Cd2Al2O5 [Ima2] by r²SCAN (remark: doubtful) => m_h* (harmonic average over directions) 2.135 mₑ
Br1 Cl5 Mn1 Tl2 [I4mm, no. 107] by PBEsol => m_h* (harmonic average over directions) 0.897 mₑ, Voigt–Reuss–Hill shear modulus 9.03 GPa, E_Hill 23.57 GPa, C11 34.41 GPa, C12 10.54 GPa, C13 15.64 GPa
Al4 As3 Ga1 P2 [R3m, no. 160] by OFR2 => m_h* (harmonic average over directions) 0.256 mₑ
Ag1 S2 Sc1 [P3̄m1, no. 164] by r²SCAN => m_h* (harmonic average over directions) 0.380 mₑ
LaYV2O8 [I-4] by optB86b-vdW => m_h* (harmonic average over directions) 2.227 mₑ
Au2 Cs3 P2 Rb1 [Pm, no. 6] by WC => m_h* (harmonic average over directions) 0.992 mₑ
Cd2 S1 Se3 Zn2 [P3m1, no. 156] by r2SCAN+D3(BJ) => m_h* (harmonic average over directions) 0.369 mₑ
Mg2 Nb2 Se7 [C2/m, no. 12] by MS1 => m_h* (harmonic average over directions) 0.462 mₑ